First-principles data

Q: What does DFT-PBEsol give for CaCdPd2 (space group Fm-3m)?
A: The formation energy from the elements is -0.52 eV/atom.

Task: estimate the RPBE result for HfNi2O6Sn (space group R3).
Answer: formation energy from the elements -1.58 eV/atom

Q: What does rev-vdW-DF2 give for MoS2Se2Ta (space group P-6m2)?
A: The formation energy from the elements is -0.98 eV/atom.

Task: estimate the MACE-MPA-0+D3(BJ) (machine-learned potential) result for ordered AlP0.875As0.125 (space group Cm).
Answer: formation energy from the elements -0.57 eV/atom